First-principles data

Within DFT-r2SCAN, Sr2Sb2O7 weberite ((001) in-plane biaxial strain of -0.8%) is found to have a strain energy of 1.779 meV per atom and a half-trace of the in-plane stress tensor (compression negative) of -2.646 GPa. HgPb3S3Se (#47) was studied in r²SCAN+rVV10 (remark: doubtful: it includes the strain energy of another functional's geometry), where its formation enthalpy equals -0.53 eV/atom.